Calculated properties

ThZr2O6 (space group C2/m) by PBEsol → Debye temperature ΘD from the average sound velocity 402.6 K